Within WC, orthorhombic CN (Pnnm, No. 58) (pressure: 4 GPa) is found to have a computed electronic band gap of 3.95 eV.
rhombohedral aluminum silver fluoride (AlAgF6) (R-3, No. 148) (constrained to the RhAgF6 lattice) was studied in r2SCAN (remark: doubtful: a missing or small moment may come from starting with too little spin, or none), where its computed electronic band gap equals 0.00 eV.
Within SCAN, hexagonal tin mercury fluoride (SnHg2F6) (P-62m, No. 189) is found to have a computed electronic band gap of 0.00 eV.
orthorhombic ErB2C (Pmma, No. 51) was studied in PBEsol+U, where its computed electronic band gap equals 0.00 eV.
Within HSE06, titanium dioxide(B) ([001], [010] shear strain component = +4.5%) is found to have a computed electronic band gap of 4.42 eV. In the lab, TiO2 (TiO2 (B), C2/m) shows a band gap of 3.0 eV (n-type).
Within PBEsol, rhombohedral Ag-Pd-Al compound Ag5PdAl9 (R3, No. 146) (+1.2% equibiaxial strain in (10-10)) is found to have a computed electronic band gap of 0.00 eV.
trigonal Ti3S4Te2 (P-3m1, No. 164) (-1.5% equibiaxial strain in (0001)) was studied in HSE06+D3(BJ), where its computed electronic band gap equals 0.00 eV.
triclinic C10H10Au2Cl2N2O2 (P-1, No. 2) was studied in PBEsol+D3(BJ), where its computed electronic band gap equals 2.13 eV.
Within MS2, tetragonal calcium iridium arsenide (Ca2Ir3As4) (P4mm, No. 99) is found to have a computed electronic band gap of 0.00 eV.
Within DD-r2SCANH, tetragonal Cs4KCuO2Se (P4/mmm, No. 123) is found to have a computed electronic band gap of 3.15 eV.
Within PBEsol+DMFT, orthorhombic Mo2AsN (Pmm2, No. 25) is found to have a computed electronic band gap of 0.00 eV.
Within HSE06, tetragonal Ga2B3N3P2 (I-4m2, No. 119) (pressure: 6 GPa) is found to have a computed electronic band gap of 0.00 eV.
Within HSE06, monoclinic strontium magnesium phosphide (Sr3Mg2P4) (C2/m, No. 12) (+2% equibiaxial strain in (100)) is found to have a computed electronic band gap of 0.54 eV.
Within HSE06, tetragonal scandium cobalt germanide (Sc5Co4Ge) (P4/mmm, No. 123) (constrained to the Sc5Co4Sn lattice) (remark: doubtful: it relaxed to a cell whose proportions differ from the given one's by over 8%) is found to have a computed electronic band gap of 0.00 eV.
orthorhombic potassium barium bismuth oxide (KBa2BiO5) (Immm, No. 71) (-1% equibiaxial strain in (010)) was studied in SG4, where its computed electronic band gap equals 1.63 eV.
HP1-SiS2 (P21/c) (+2.4% shear strain between [010] and [100]) was studied in GW (G₀W₀@r2SCAN), where its computed electronic band gap equals 5.03 eV.